First-principles data

r²SCAN molecular dynamics gives one impact of a neutral 15 eV Ar atom on O-dosed clean W(110), 14.2 O atoms/nm² (θ = 0°, impact point 0.1 Å from the topmost atom, O, trajectory 0.11 Å from O sitting 1.2 Å above the top and 1.60 Å from top-level W, T = 0 K) (remark: not checked against measurements; one trajectory, not a mean) a kinetic energy of the scattered Ar of 4.05 eV, a retained energy fraction of reflected Ar of 27.0 %, a polar emission angle of reflected argon, measured from the target normal of 12 deg and a scattering angle of reflected Ar relative to the incident direction of 168 deg. r²SCAN molecular dynamics predicts that one impact of a neutral 25 eV Ar atom on α-cristobalite SiO2(101) surface with 4.9 F atoms per nm² (normal incidence, b(F) = 0.67 Å and b(Si) = 1.21 Å, with F 0.9 Å above and Si 0.6 Å below the top, Ts = 0 K) (remark: not checked against measurements; one trajectory, not a mean) has a kinetic energy of the scattered Ar of 2.76 eV, a retained energy fraction of reflected Ar of 11.0 %, a polar emission angle of reflected argon, measured from the target normal of 33 deg and a scattering angle of reflected Ar relative to the incident direction of 147 deg. r²SCAN molecular dynamics gives one impact of a neutral 15 eV Ar atom on Si(100)-(2×1):F with one F per dimer Si atom (impinging along the normal 0.1 Å from the centre of the widest gap in the top atoms, path 1.89 Å from Si at depth 1.2 Å and 0.15 Å from Si at depth 2.5 Å below the top, 0 K substrate) (remark: not checked against measurements; one trajectory, not a mean) a kinetic energy of the scattered Ar of 0.86 eV, a retained energy fraction of reflected Ar of 5.7 %, a polar emission angle of reflected argon, measured from the target normal of 4 deg and a scattering angle of reflected Ar relative to the incident direction of 176 deg. r²SCAN molecular dynamics gives one impact of a neutral 25 eV Ar atom on adsorbate-free MgO(100) (incident along the normal, on a line that passes 0.62 Å from O at the top and 1.48 Å from Mg at the top, slab at 0 K) (remark: not checked against measurements; the total energy wasn't well conserved; one trajectory, not a mean) a kinetic energy of the scattered Ar of 6.24 eV and a retained energy fraction of reflected Ar of 25.0 %.